Calculated properties

| crystal | symmetry | system | functional | HSE06 absorption coefficient at 1550 nm [per μm] | HSE06 high-frequency dielectric constant in the independent-particle approximation | lab value |
|---|---|---|---|---|---|---|
| MoTe2 | #194 | wavelength: 1550 | HSE06 with independent particles | 0 | 15.56 | electronic permittivity = 8.4 (2H, along c, 77 K, derived from reflectance at 1.6 um, liquid-nitrogen temperature) |